{"compound": "BaBiN3", "space_group": "Pm-3m", "system": "on the lattice of BaBiO3", "method": "LAK", "calculated Eg [eV]": 0.0}